Computed values

vanadium niobium oxide VNbO4 (Cmmm), (001) plane strained biaxially by -0.5%; PBEsol; V/N: 10.7 A^3/atom
MgHgPBr (R3m), on the lattice of MgHgAsBr; PBEsol; nearest-neighbor distance averaged over all atoms: 2.530 angstrom; avg. NN distance at the P site (4 neighbors): 2.536 angstrom
rutile SnO2 (P42/mnm), +1.2% biaxial strain in the (110) plane; GW (G₀W₀@PBE); computed band-gap energy: 1.98 eV [lab value: unstrained SnO2 (rutile, P42/mnm): band gap = 3.7 eV]
Sn4S5Se3 (Pm), Pm ordering, 54% unlike pairs; revTPSS (remark: doubtful: it includes the strain energy of another functional's geometry); ΔE relative to the Pm ordered structure (50% unlike pairs): 0.712 meV atom⁻¹
indium gallium aluminum phosphide In2GaAlP4 (Cm); PBE+D3; V/N: 23.4 A^3/atom
tin lead silicide SnPbSi6 (R3m); r²SCAN; frequency of the lowest Γ-point optical mode (negative values denote imaginary frequencies): 63.33 cm-1
indium aluminum phosphide InAlP2 (P-4m2); PBEsol; V/N: 22.7 A^3/atom
WMoS2Se2 (P3m1), +1.5% biaxial strain in the (0001) plane, other dimensions held; optB86b-vdW (remark: doubtful); effective mass of electrons: 0.61 m_0
Sb2SeTe2, two-dimensional (2D) nanosheet, biaxially strained in plane by +3%; PBE+D3 (remark: doubtful); E_vac − E_CBM: 5.14 eV
In5BN6 (P31m); PET-OMat-S (machine-learned potential); second-order elastic constant C44: 61.14 GPa; Poisson's ratio (Hill): 0.302; longitudinal acoustic velocity (polycrystalline average): 5.766 km s⁻¹; aggregate shear-wave velocity V_S: 3.068 km s⁻¹; Debye characteristic temperature from elastic data: 425.1 K
gold aluminum iodide AuAlI4 (R-3m), at 1 gigapascals; PBE+D3(BJ); DOS within ~0.2 eV of E_F: 0.805 states/eV per atom
scandium indium nitride Sc6InN7 (R-3m); SCAN; computed smallest direct gap: 1.547 eV
zinc-blende tantalum carbide; optB86b-vdW; DOS within ~0.2 eV of E_F: 0.360 states/eV per atom; average electron speed at the Fermi level: 6.942 10⁵ m/s; polycrystalline shear modulus in the Voigt-Reuss-Hill approximation: 79.90 GPa; Young's modulus (Voigt–Reuss–Hill average): 214.9 GPa; second-order elastic constant C11: 328.9 GPa; second-order elastic constant C12: 181.9 GPa [lab value: TaC (Fm-3m): shear modulus = 221 GPa, Young's modulus = 560 GPa]
In4TeSeS2 (P3m1); PBE+D3(BJ); second-order elastic constant C33: 39.88 GPa; second-order elastic constant C44: 10.63 GPa
W2S3Se (Pmm2); LDA; computed band-gap energy: 0.82 eV
NiTa2O6 (nickel tantalate) (P4_2/mnm), ferromagnetic (001) sheets with alternating magnetization; LDA (VWN); magnetization M: 0.00 μ_B/atom